We ran r2SCAN on monoclinic ordered Ge0.25Sn0.75O2 in C2/m, no. 12 and found that its bulk modulus is 216 GPa.